Computed values

Al4IrNi2Pt(100) slab (I4mm), film 8.1 angstroms in thickness
functional: r²SCAN
electronic density of states near the Fermi level (within about 0.2 eV): 0.379 states/eV per atom

Al2HfPd4Ti(11-20) slab (P-6m2), film 8.4 angstroms in thickness
functional: PBEsol
electronic density of states near the Fermi level (within about 0.2 eV): 0.768 states/eV per atom

GaGeN2Ti4 (P-6m2)
functional: PBEsol
remark: without LO-TO splitting
top zone-centre optical mode: 610 cm-1

Ru6TaTi5(001) slab (Immm), film 6.5 angstroms in thickness
functional: r2SCAN+SOC
remark: doubtful
electronic density of states near the Fermi level (within about 0.2 eV): 0.675 states/eV per atom

Ti3GaO (Cmcm)
functional: r²SCAN
mean atomic volume: 13 Å³/atom

AlI4Na(100) slab (I-4), film 10.7 angstroms in thickness
functional: r2SCAN+rVV10
calculated direct gap Eg,dir: 4.474 eV

Rh3Sb4Sr2 (Fmmm)
functional: PBEsol
electronic density of states near the Fermi level (within about 0.2 eV): 0.522 states/eV per atom
shear modulus (VRH average): 37.23 GPa
Hill-averaged Young's modulus: 92.54 GPa
νH: 0.243
longitudinal sound velocity vl (polycrystalline): 3.735 km s⁻¹
transverse elastic wave velocity in the polycrystal: 2.177 km s⁻¹

purple plague (Al2Au) (Fm-3m), Pt substitutional on Al (PtAl), substituted fraction x = 1/16
functional: LDA
remark: doubtful: it includes the strain energy of another functional's geometry
substitution energy: 0.9 eV

Bi2GaIn (C2/m)
functional: SevenNet-0 (machine-learned potential)
E_form: 0.0 eV atom⁻¹

Au3Sn2Bi (P21/m), (010) surface, 6.3 Å film
functional: r²SCAN
surface formation energy: 0.6 J m-2

Ir2Rh, film with its surfaces parallel to the (001) planes, approx. thickness 11 Å, Ag instead of the outermost Rh
functional: HSE06
electronic density of states near the Fermi level (within about 0.2 eV): 0.880 states/eV per atom

In3NAsSb (Cm), neutral In vacancy (site 2 of 3), 36-atom cell
functional: PBEsol
electronic density of states near the Fermi level (within about 0.4 eV): 0.170 states/eV per atom

Mo5S7SeTe2, I substituting for Te (site 2 of 2) in a sheet, 16.7% I
functional: PBEsol
remark: doubtful
ionization potential (IP): 4.3 eV

PdPt3Ge2 (Pmc21), neutral Pd-on-Ge antisite (next to 4 Pd and 5 Pt), 24-atom cell
functional: PBEsol
electronic density of states near the Fermi level (within about 0.4 eV): 0.433 states/eV per atom

NbRh (Pmma)
functional: SG4
remark: doubtful: it includes the strain energy of another functional's geometry
E_form: -0.4 eV atom⁻¹

GeO4Sn (Cmmm), Fe substitutional on Ge (FeGe), substituted fraction x = 1/8
functional: PBEsol
net spin magnetisation per cell: 2 Bohr magnetons
maximum site-projected spin moment: 1.597 Bohr magnetons

Ag2Pd(001) slab (Pnma), film 9.1 angstroms in thickness
functional: optB88-vdW
calculated VBM–CBM gap: 0.0 eV

MgO4Zn3(110) slab (Cmcm), film 11.0 angstroms in thickness
functional: r²SCAN
surface formation energy: 0.9 J m-2

L12 Ni3Pt (Pm-3m), Mn substitutional on Ni (MnNi), substituted fraction x = 1/24
functional: r2SCAN+rVV10
substitution energy: -0.9 eV

AlC2Hf(110) slab (P4/mmm), film 13.5 angstroms in thickness
functional: HSE06
WF: 4.5 eV

AlAuTi, film with its surfaces parallel to the (11-20) planes, approx. thickness 11 Å, Ga instead of the outermost Al
functional: r²SCAN
electronic density of states near the Fermi level (within about 0.2 eV): 0.569 states/eV per atom
spin polarization around the Fermi energy: -11.11 %
maximum site-projected spin moment: 0.765 Bohr magnetons

β-MoGe2 (I4/mmm), (100) surface, 8.2 Å film
functional: r2SCAN+SOC
surface formation energy: 2.1 J m-2

ScTi4Rh5 (P4/mmm)
functional: LDA
calculated VBM–CBM gap: 0.0 eV

ScPdIn2 (C2/m), (110) surface, 4.5 Å film
functional: HSE12
remark: doubtful
electronic density of states near the Fermi level (within about 0.2 eV): 0.532 states/eV per atom

C2Mo2Ta (P4/mbm)
functional: rSCAN
remark: doubtful: it includes the strain energy of another functional's geometry
E_form: 0.1 eV atom⁻¹

Ag2GeLaSn (I4mm)
functional: r²SCAN
unit-cell parameter a: 4.463 Å
c-axis length: 11.44 Å

Ta8CuN9 (R3m), middle pair
functional: HSE06
remark: doubtful: it includes the strain energy of another functional's geometry
pairwise interaction energy ΔE_int (positive = repulsive): 0.425 eV

Pt2SnBi (P-6m2), neutral N interstitial, 32-atom cell, from the pure elements
functional: r2SCAN+D3(BJ)
E_f: 3.0 eV

Ni2PTe2 (P6_3/mmc)
functional: rVV10
bulk modulus B: 44 GPa

Y6P3TeSe2 (P-1)
functional: r²SCAN
unit-cell parameter a: 4.060 Å
length of lattice vector b: 8.270 Å
c-axis length: 9.210 Å

Br6Li2Re (P-31m), 2D sheet, 2 layers thick
functional: HSE06
remark: not the ground state
calculated VBM–CBM gap: 2.6 eV

InLa6Sn2(10-10) slab (P-62m), film 15.0 angstroms in thickness
functional: HSE06
remark: doubtful: it includes the strain energy of another functional's geometry
surface formation energy: 0.8 J m-2